Zn2GeSiN4 in P21 was studied in LDA, where its volume per atom equals 10.5 Å3/atom.
A (0001) slab of SnGe in P-6m2 (7.2 Å film, hydrogen-capped) was studied in LDA, where its ionization potential (IP) equals 4.35 eV.
Y4Sc2InGaN8 in Cm was studied in WC (remark: doubtful: it includes the strain energy of another functional's geometry), where its Y2ScInN4–Y2ScGaN4 mixing energy (C2/m endmembers as reference) equals 3.105 meV atom⁻¹.
A freestanding sheet of In6Te3SeS2 was studied in r²SCAN, where its alloy formation energy referenced to the corresponding In2TeSe and In2TeS sheets equals -1.245 meV atom⁻¹.
GeSi4C5 in R3m was studied in GFN1-xTB (tight binding), where its volume per atom equals 11.5 Å3/atom.
Experimentally, ZrO2 (phase not stated) has a band gap of 5.8 eV (gate oxide). anatase-type zirconium oxide was studied in HSE06@PBE, where its calculated E_g equals 5.93 eV.
Within PBE, a (010) slab of TaNbO5 in P21/m (7.7 Å film) is found to have an ionization potential (IP) of 6.50 eV.
Within r²SCAN, ZrTa2C3 in P-3m1 is found to have an a-axis length of 3.206 angstrom and a cell parameter along the c axis of 7.871 angstrom.
Within SevenNet-l3i5 (machine-learned potential), a neutral H vacancy in δ-TiH2 in Fm-3m (48-atom cell, Ti-rich) is found to have a defect formation energy of -0.03 eV.
Within PBE, lithium at the zinc position (Li_Zn) in CdZnTe2 in P3m1 (1 in 9) is found to have an a-axis length of 4.512 angstrom, a cell parameter along the c axis of 7.456 angstrom, a ⟨d_NN⟩ (dopant site, 4-fold coordination) of 2.768 angstrom and a relative change in volume per atom of -0.066 %.
Within PBEsol, Cs2PtIBr3 in Amm2 is found to have an a-axis length of 4.960 angstrom, a unit cell dimension b of 11.26 angstrom and a cell parameter along the c axis of 10.59 angstrom.
Within PBEsol, the (010) surface of Ni2PAs in C2/m (7.0 Å film) is found to have an E_surf of 1.17 J/m^2.
Al5InGa2P6As2 in P1 was studied in rev-vdW-DF2, where its calculated largest gap near E_F equals 1.411 eV and its calculated gap between the highest occupied and lowest unoccupied levels equals 1.411 eV.
Within PBE+D3(BJ), a sheet of BiSbS3 in Cm (1 layer) is found to have a formation energy from the elements of -0.32 eV atom⁻¹.
Within LDA, Ba2Se3S in Pc is found to have a volume per atom of 29.9 Å3/atom.
A (100) slab of Y3Ag2 in P4/mbm (12.5 Å film) was studied in RPBE, where its electronic DOS in a window of about ±0.2 eV centered on the Fermi energy equals 1.156 states/eV per atom.
Within PBE, neutral silicon on the niobium site (Si_Nb) in TiNbSi4 in F222 (36-atom cell, from the pure elements) is found to have a defect formation energy of 4.49 eV.
Niobium at the tungsten position (Nb_W) in MoPt2-type WPt2 (1 in 9) was studied in r²SCAN, where its substitutional energy equals -1.35 eV.
Within PBE, a (001) slab of platinum (Pt) in Fm-3m (5.9 Å film) is found to have an electronic DOS in a window of about ±0.2 eV centered on the Fermi energy of 1.852 states/eV per atom.
Within PBE, Co2PtPd in Pmmm is found to have a VRH Poisson's ratio of 0.291, a longitudinal wave velocity of the polycrystalline aggregate of 4.979 km s⁻¹, a transverse acoustic velocity v_T in polycrystalline form of 2.701 km s⁻¹ and a Θ_D (elastic) of 377.8 K.
A (100) slab of K2PdAs2 in Cmcm (13.2 Å film) was studied in r²SCAN, where its conduction band minimum below the vacuum level equals 2.08 eV.
Within rev-vdW-DF2, WMo3Se3Te5 in P3m1 is found to have an a-axis length of 3.443 angstrom and a cell parameter along the c axis of 27.41 angstrom.
Within PBEsol, the (010) surface of Pt2STe in P21/m (3.8 Å film) is found to have a work function φ of 4.82 eV.
A (11-20) slab of CuPt-ordered GaAlAs2 in R3m (4.0 Å film) was studied in PET-OMAD-S+D3(BJ) (machine-learned potential), where its E_surf equals 0.87 J/m^2.